HSE06 hybrid DFT run on Pd6 Sn1 Te2 (space group I4mm), (100) surface, thickness t = 4.0 Å finished: computed band gap = 0.00 eV